zinc blende ZnO with Li on 8.33% of the cation sites and Sc on 8.33% of the cation sites, stress-free, one quasi-random Zn40Li4Sc4O48 cell | r²SCAN (remark: not checked against measurements) | energy relative to the wurtzite-type (B4) structure: 12.9 meV per formula unit
initially bare cubic TaN(100), after adsorbing 5.2 F per nm², removal of one surface atom as TaF(g), 0.77 nm² cell | rev-vdW-DF2//r²SCAN+rVV10 (remark: not checked against measurements; an upper bound; r2SCAN+rVV10's magnetism here may be an artefact; the starting surface has a lower form) | minimum removal energy over the sites sampled, any ligands coming from the surface: 7.96 eV
Ge(111) with one Br on each top Ge atom, etch step (*Ge)3GeBr + H2O(g) + H2O(g) → (*Ge)3Ge(OH) + HBr(g) + H2O(g) (H2O replacing Br, with a second H2O as the proton's relay), 1.25 nm² surface cell | r²SCAN+rVV10 | zero-point energy contribution to the activation energy from the adsorbed state: 0.01 eV | ZPE correction to the transition-state energy (vs. separated reactants): 0.13 eV | zero-point correction to the co-adsorption energy of both molecules before reaction: 0.13 eV | change in zero-point energy from the separated reactants to the separated products: -0.08 eV
Ru transport along the coincidence interface of Rh(111) with β-Si3N4(0001), 25:3 coincidence cell, rotation angle 30°, Si3N4 strained by 2% and 2% | GGA-PBEsol (remark: the same calculation in r2SCAN missed its lab check; an idealized interface; not relaxed in its magnetic state) | change in diffusion activation energy from bulk to boundary (direction of lowest activation energy): -1.08 eV | effective boundary activation energy with segregation, Q_gb + E_seg, minus the bulk activation energy (lowest-Q direction): -1.17 eV
Al(CH3)2 adsorbed at Al/Sc-terminated Al3Sc(111) with 2.5 nm⁻² of pre-adsorbed Me-amd, 2.03 nm² cell, Me-amd: N,N'-dimethylacetamidinate | rev-vdW-DF2 (remark: this method missed its lab check on clean surfaces) | ΔE_f (vs. Al(s), CH4(g), H2(g)): 0.27 eV
AlH2(N(CH3)2) adsorbed on Al/Cu-terminated η2-CuAl(001) (axes b < c < a) | rev-vdW-DF2 (remark: this method missed its lab check) | adsorption energy, with more negative values meaning stronger binding: -2.59 eV | formation energy (reference phases: Al(s), CH4(g), NH3(g), H2(g)): -0.22 eV
bare GaN(10-10), reaction InMe3 → InMe2* + Me* (dissociative adsorption), 0.99 nm² supercell | r²SCAN+rVV10 | E_HOMO − E_vac of the slab before the reaction step: -5.87 eV | vacuum-aligned lowest empty level of the slab before the surface reaction: -3.95 eV | Δμ⊥ of the cell (outward), products adsorbed relative to the surface before the step: 0.30 e Å
interstitial Ga near the interface of amorphous SiO2 on amorphous InGaZnO4 (model 2), 0.9 Å into the amorphous InGaZnO4 from interface 2, bonded to 5 O at charge +3, bonded to 3 O + 1 Si at charge +1 | HISS (remark: one site in one model; includes a wider rearrangement of the stack; not converged with the cell's size; an unsure charge correction; its depth differs with its charge; the same calculation in HSE06 missed its lab check) | effective U for charge state +2: -3.76 eV